DFT results

Compound	Symmetry	Case	Method	Onset of the high-absorption region (α ≥ 10/μm) [eV]	Reflectivity R(λ = 589 nm) [%]	Refractive index at 589 nm	Optical constant k at λ = 589 nm	Refractive index at 193 nm	Optical constant k at λ = 193 nm	experiment
rhombohedral Cl6 Cs1 I1	R-3	-	r2SCAN meta-GGA	2.724	19.02	2.547	0.000	0.938	0.000	-
orthorhombic CS2 (carbon disulfide)	Cmce	P = 0.5 GPa	r2SCAN+D3(BJ)	3.277	18.30	2.495	0.000	1.242	0.073	-
orthorhombic BiNbO4 (bismuth niobate)	Cmcm	-	r2SCAN meta-GGA	4.054	14.49	2.229	0.000	2.350	1.171	-
rhombohedral Cd1 Cl6 Ti1	R-3	-	HSE06 hybrid DFT	3.273	15.21	2.279	0.000	1.813	0.539	-
orthorhombic LiAlSe2 (lithium aluminum selenide)	Aem2	-	SCAN	4.053	16.52	2.369	0.001	2.425	1.812	-
Ni2In-type SrF2	P63/mmc	at 6 GPa	GGA-PBEsol	7.641	6.117	1.657	0.000	1.851	0.002	SrF2 (C1, Fm-3m) at ambient pressure: refractive index 1.442 (at 589 nm)
trigonal SiC (silicon carbide)	P3m1	-	HSE06 hybrid DFT	5.714	18.41	2.503	0.000	3.616	0.526	SiC (hexagonal (moissanite), P63mc): refractive index 2.65 (single crystal)
Ca2LuSbO6	C2/m	-	PBE0	6.930	8.628	1.832	0.000	2.228	0.029	-